{"formula": "Mn5CuAl6", "sg": "Cmmm", "xc": "r²SCAN + SOC", "magnetic anisotropy energy density [MJ/m³]": 0.085, "magnetocrystalline energy [meV per magnetic atom]": 0.017}
{"formula": "Sr2MnTiO6", "sg": "P4/mmm", "xc": "r²SCAN + SOC", "magnetic anisotropy energy density [MJ/m³]": 0.029}
{"formula": "Hf2FeCo", "sg": "P4/mmm", "xc": "r²SCAN + SOC", "magnetic anisotropy energy density [MJ/m³]": -0.31, "magnetocrystalline energy [meV per magnetic atom]": -0.060}
{"formula": "trigonal VCaRbBr₆", "sg": "P312", "xc": "r²SCAN + SOC", "magnetic anisotropy energy density [MJ/m³]": -0.18, "magnetocrystalline energy [meV per magnetic atom]": -0.37}
{"formula": "orthorhombic PtNiCo₄", "sg": "Pmmm", "xc": "r²SCAN + SOC", "magnetic anisotropy energy density [MJ/m³]": 3.60, "magnetocrystalline energy [meV per magnetic atom]": 0.31, "magnetocrystalline anisotropy field μ₀H_A [T]": 6.2, "magnetic hardness parameter κ": 1.45, "theoretical maximum energy product [kJ/m³]": 431}
{"formula": "rhombohedral Co₉MgLa₂", "sg": "R3m", "xc": "r²SCAN + SOC", "magnetic anisotropy energy density [MJ/m³]": 2.64, "magnetocrystalline energy [meV per magnetic atom]": 0.33, "magnetocrystalline anisotropy field μ₀H_A [T]": 7.8, "magnetic hardness parameter κ": 2.14, "theoretical maximum energy product [kJ/m³]": 144}
{"formula": "rhombohedral Al₂VO₇B₂", "sg": "R32", "xc": "r²SCAN + SOC", "magnetic anisotropy energy density [MJ/m³]": -0.20, "magnetocrystalline energy [meV per magnetic atom]": -0.18}
{"formula": "tetragonal In₅PtCo₄", "sg": "P4/mmm", "xc": "r²SCAN + SOC", "magnetic anisotropy energy density [MJ/m³]": -0.25, "magnetocrystalline energy [meV per magnetic atom]": -0.062}
{"formula": "orthorhombic Al₅ZnFe₄", "sg": "Pmmm", "xc": "r²SCAN + SOC", "magnetic anisotropy energy density [MJ/m³]": 0.063, "magnetocrystalline energy [meV per magnetic atom]": 0.013}
{"formula": "rhombohedral Fe₈NbTa₃", "sg": "R3m", "xc": "r²SCAN + SOC", "magnetic anisotropy energy density [MJ/m³]": 0.093, "magnetocrystalline energy [meV per magnetic atom]": 0.012}
{"formula": "Hf6CrSb2", "sg": "P-62m", "xc": "r²SCAN + SOC", "magnetic anisotropy energy density [MJ/m³]": -0.0075, "magnetocrystalline energy [meV per magnetic atom]": -0.0089}
{"formula": "orthorhombic Fe₁₁CrY", "sg": "Imm2", "xc": "r²SCAN + SOC", "magnetic anisotropy energy density [MJ/m³]": 0.38, "magnetocrystalline energy [meV per magnetic atom]": 0.034, "magnetocrystalline anisotropy field μ₀H_A [T]": 0.58, "magnetic hardness parameter κ": 0.42, "theoretical maximum energy product [kJ/m³]": 494}
{"formula": "MnSc2Se2S2", "sg": "Cm", "xc": "r²SCAN + SOC", "magnetic anisotropy energy density [MJ/m³]": 0.051, "magnetocrystalline energy [meV per magnetic atom]": 0.048}
{"formula": "CrCoIr2", "sg": "Cmcm", "xc": "r²SCAN + SOC", "magnetic anisotropy energy density [MJ/m³]": 1.29, "magnetocrystalline energy [meV per magnetic atom]": 0.21}
{"formula": "hexagonal AlNi₃", "sg": "P6₃/mmc", "xc": "r²SCAN + SOC", "magnetic anisotropy energy density [MJ/m³]": 0.25, "magnetocrystalline energy [meV per magnetic atom]": 0.022}
{"formula": "tetragonal Rh₂MnCr", "sg": "P4/mmm", "xc": "r²SCAN + SOC", "magnetic anisotropy energy density [MJ/m³]": -1.13, "magnetocrystalline energy [meV per magnetic atom]": -0.19}
{"formula": "tetragonal CuCoLaGe₂", "sg": "I4̄m2", "xc": "r²SCAN + SOC", "magnetic anisotropy energy density [MJ/m³]": -0.0030, "magnetocrystalline energy [meV per magnetic atom]": -0.0017}
{"formula": "Sc2MnCo3", "sg": "P63/mmc", "xc": "r²SCAN + SOC", "magnetic anisotropy energy density [MJ/m³]": 0.29, "magnetocrystalline energy [meV per magnetic atom]": 0.039, "magnetocrystalline anisotropy field μ₀H_A [T]": 0.83}
{"formula": "Ti8FeRh3", "sg": "P4/mmm", "xc": "r²SCAN + SOC", "magnetic anisotropy energy density [MJ/m³]": 0.070, "magnetocrystalline energy [meV per magnetic atom]": 0.079}
{"formula": "BiMn4Se8", "sg": "R-3m", "xc": "r²SCAN + SOC", "magnetic anisotropy energy density [MJ/m³]": -0.38, "magnetocrystalline energy [meV per magnetic atom]": -0.19}
{"formula": "trigonal IrPtCaO₆", "sg": "P3̄1c", "xc": "r²SCAN + SOC", "remark": "may be wrong, to judge by measurements", "magnetic anisotropy energy density [MJ/m³]": 28.7}
{"formula": "monoclinic Cr₂TlSe₄", "sg": "P2/m", "xc": "r²SCAN + SOC", "magnetic anisotropy energy density [MJ/m³]": 0.25, "magnetocrystalline energy [meV per magnetic atom]": 0.14, "magnetocrystalline anisotropy field μ₀H_A [T]": 1.8, "magnetic hardness parameter κ": 1.61, "theoretical maximum energy product [kJ/m³]": 24}
{"formula": "tetragonal Cr₄Mo₃", "sg": "I4/mmm", "xc": "r²SCAN + SOC", "magnetic anisotropy energy density [MJ/m³]": -0.22, "magnetocrystalline energy [meV per magnetic atom]": -0.027}
{"formula": "K2PtCl6-type TcCs₂Cl₆", "xc": "r²SCAN + SOC", "magnetic anisotropy energy density [MJ/m³]": 0.0055, "magnetocrystalline energy [meV per magnetic atom]": 0.0091}